Calculations on complex formation in water (C2H2O4 + [Si(C2O4)2(OH)2]²⁻ → [Si(C2O4)3]²⁻ + 2 H2O) (ligand, in any protonation state: oxalate) with PBE0-D3(BJ)/SMD//B3LYP-D4 with 12 explicit outer waters (remark: not checked against measurements, and ωB97M-V/SMD's mean absolute error on binding constants is 2.5 log units) yield a logarithm of the equilibrium constant (log_10 K) at 25 °C of 2.0.